DFT (PBE) predicts that KRb2Au3Sb2 in R-3m has an enthalpy of formation of -0.46 eV per atom.
PET-MAD-S 1.6 (machine-learned potential) gives F substituting for H (next to 2 Ga, 2 H and 1 Zr) in ZrGaH3 in C2/c (1 in 18) a ΔE_sub of -3.35 eV.